Crystal & Symmetry & System & Functional & Remark & Result \\
\hline
sapphire (aluminum(III) oxide) & - & ($\mathrm{Ge_{Al}}$–$\mathrm{Hf_{Al}}$) defect complex, charge +1, spin 1/2, about C3 symmetry, nucleus: Al with 6 O at 1.81 to 2.03 Å, 3.77 Å from the atom with the most spin, mean of 3 alike & r²SCAN on HSE06 geometries & this charge is never the stable one; the isotropic part lacks core polarization & isotropic ²⁷Al HFCC 7.72 MHz; axial part b of the aluminum-27 hyperfine interaction (A∥ = A$_{iso}$ + 2b) 0.90 MHz \\
MnCl$_{2}$(10$\bar{1}$4) & - & reaction Mn* + 2 Cl* + 2 CH3COOH(g) → Mn vacancy + Mn(CH3COO)2(g) + 2 HCl(g) at a top Mn atom (originally bonded to 5 Cl), 1.58 nm² surface cell & HSE06-D3(BJ)//r²SCAN+rVV10 & r2SCAN+rVV10 missed its lab check on which materials etch & energy of the overall reaction per atom removed 3.41 eV \\
orthorhombic hafnium(IV) oxide & Pca2$_{1}$, no. 29 & $\mathrm{C_{O}}$ defect, O site in a shell of 4 Hf, mean radius 2.18 Å, charge states +2 and +1 with net moments of 0 μB and 1 μB respectively, the +2 state being metastable & DFT-r2SCAN & such values missed their lab check & full width at half maximum of the emission band at 0 K for electron capture at charge +2 0.54 eV \\
bixbyite yttrium sesquioxide & - & ($\mathrm{Ca_{Y}}$–$\mathrm{Hf_{Y}}$) defect complex, most stable configuration of each charge state & HSEsol & not checked against measurements & relaxation volume for q = -1, E$_{F}$ at the VBM -2.7 Å3; trace of the relaxation volume tensor for q = -1, E$_{F}$ at the CBM -7.0 Å3 \\
TiN & Fm-3m & adsorbed atomic N on the (100) surface, unreconstructed, with the step along [010], on the vicinal (501) surface with terraces 10.5 Å wide, one N per 8.4 Å of step, with N at the step, bonded to 1 Ti of the step's foot and 1 Ti of the step's edge & DFT-PBEsol & converged only to about 0.04 eV & change in work function (Φ − Φ$_{clean}$) 0.59 eV \\
Ga–O scission by HCl(aq) in a cluster model of In, Ga, Zn or Sn oxide such as IGZO or ITO (Ga(OH)$_{2}$(H$_{2}$O)–OIn(OH)$_{2}$(H$_{2}$O)) & - & reactants plus 3 explicit H2O, preformed etchant complex conc. 1 M, incoming group attaches to the metal first & ωB97M-V/C-PCM//B3LYP-D4 & this method missed its lab check; the metal has fewer neighbors than in many solids, so may react far more easily than its film; the metal may hold too few waters; ωB97M-V's barriers on metals are below measured ones; forms with a further bridge, which can be much lower, were left out & largest free energy barrier at 25 °C measured from the reactants or any preceding minimum 29.5 kJ mol⁻¹; common logarithm of the transition-state theory (TST) rate per bond per second with 1 molar pre-associated etchant at 25 °C 7.6 \\
additional F atom in a-Ta$_{4}$N & - & highest transition state along the easiest infinite diffusion path in a single cell, Ta neighbor distances 1.99/2.02/2.07 Å, no ZPVE & DFT-r2SCAN & not checked against measurements; for H in metallic glasses such barriers are mostly above the measured ones; a learned potential made the glass & activation energy of permeability (per atom, from F$_{2}$ gas) -1.22 eV \\
[B(C$_{2}$O$_{4}$)(OH)(H$_{2}$O)] = [B(C$_{2}$O$_{4}$)(OH)$_{2}$]⁻ + H⁺ in aqueous solution & - & ligand, in any protonation state: oxalate & PBE0-D3(BJ)/SMD//B3LYP-D4 with 12 explicit outer waters & the same calculation in ωB97M-V/SMD missed its lab check; the method's mean absolute error on like measurements is 2.2 log units; a species often fell apart among outer waters & acid dissociation exponent at 25 °C 2.2 \\
cluster of 4 Re atoms on the bare ZrN(100) surface & - & not reacted with the substrate & DFT-PBEsol & the same calculation in r2SCAN+rVV10 missed its lab check & heaped or upright minus flat-lying energy difference 1.45 eV \\
an extra Ir atom in amorphous TiO2 & - & Fermi level at mid-gap & PBEsol on r²SCAN geometries & not checked against measurements; a learned potential made the glass & preferred charge state 3 e \\
reaction Al(CH$_{3}$CH(CH$_{2}$)CH$_{3}$)2(Cp)* → Al(CH$_{3}$CH(CH$_{2}$)CH$_{3}$)(Cp)* + CH$_{3}$CH(CH$_{2}$)CH$_{3}$* on Al-terminated NiAl(100) & - & - & harmonic transition-state theory on optB88-vdW//rev-vdW-DF2 & the same calculation in rev-vdW-DF2 missed its lab check on barriers; a bond is so stretched that an adsorbate may be little more than its pieces; an adsorbate's ring lies on the surface, and has nearly left its metal & log10 of the forward rate constant in s⁻¹ at 200 °C 3.6; log10 of the forward rate constant in s⁻¹ at 300 °C 5.1; log10 of the forward rate constant in s⁻¹ at 400 °C 6.1 \\
cubic rhodium aluminide & Pm$\bar{3}$m, no. 221 & suspended 1.2 nm diameter [110]-oriented nanowire, Al$_{18}$Rh$_{18}$ per period, 36 atoms in total & PBEsol on rescaled r²SCAN geometries & - & largest local magnetic moment on any atom 0.00 μ_B \\